{"compound": "Bi4O3(BO3)2", "space_group": "P21/c", "method": "DFT-r2SCAN", "Bi-projected ⟨ωph⟩ [cm-1]": 103, "B-projected ⟨ωph⟩ [cm-1]": 873, "O-projected ⟨ωph⟩ [cm-1]": 417}
{"compound": "orthorhombic Tl3VO4", "space_group": "Imm2", "method": "DFT-r2SCAN", "high-frequency relative permittivity": 5.20, "ionic contribution to the dielectric constant": 15.5, "refractive index": 2.28, "birefringence δ": 0.102, "reflectivity below the band gap": 0.152, "electronic polarizability [Å³ per formula unit]": 21.9}
{"compound": "tetragonal Ag2GaAlTe4", "space_group": "I-4", "method": "r2SCAN+rVV10", "frequency-pressure slope of the highest phonon mode [cm-1/GPa]": 8.2, "γi of the highest-frequency mode": 1.33, "minimum mode Grüneisen parameter for frequencies at or above 50 cm-1": -0.4, "bulk modulus of elasticity [GPa]": 50}
{"compound": "orthorhombic MoO3", "space_group": "Pna2_1", "method": "DFT-r2SCAN", "frequency of the highest polar LO mode [cm-1]": 1029}